Q: What does r2SCAN give for the (111) surface of Sr2AlSbO6 (space group Fm-3m) (ending in half a plane of Al over SrO3, from the bulk band edges)?
A: The valence band maximum below the vacuum level is 4.74 eV.

Q: What does HSE06 give for a beryllium-for-aluminum substitution in wurtzite aluminium nitride (space group P6₃mc) (remark: further charges may be stable)?
A: The full width at half maximum of the emission band at 300 K for electron capture at charge 0 is 0.71 eV.

Task: estimate the HSE06 result for a complex of a magnesium-for-zirconium substitution and a scandium-for-zirconium substitution in m-zirconium oxide (remark: shallow levels aren't counted).
Answer: q_min (most negative stable charge) -3 e

Task: estimate the r2SCAN+U result for the (100) surface of Mn2Sn3O8 (space group C2/m) (ending in Mn over 2 O).
Answer: μ_loc (topmost Mn atoms) 3.94 Bohr magnetons

Q: What does r2SCAN give for a dilute Ru solute in delta-niobium mononitride (remark: it replaces Nb; with a chemical potential of -0.69 eV for the replaced atom)?
A: The solution energy referenced to the solute's elemental chemical potential is 2.78 eV.

Task: estimate the r2SCAN result for the (10-1) surface plane of monoclinic lithium metaperiodate (space group P2₁/c) (terminated by a half-occupied layer of O, with a half-occupied layer of O, O, O, I, 2 Li, I, O, O, 2 O, 2 O and O beneath).
Answer: outward relaxation of surface O atoms relative to the slab center 0.11 Å

Task: estimate the HSE06 result for the (001) surface of Ba2Si5N8 (space group Pmn21) (ending in Si over BaN2, from the bulk band edges).
Answer: electron affinity χ -0.83 eV

Task: estimate the HSE06 result for the (10-10) surface plane of hexagonal La₃BeAlS₇ (space group P6₃) (terminated by a half-occupied layer of Al, with S beneath, from the bulk band edges).
Answer: valence band maximum below the vacuum level 5.73 eV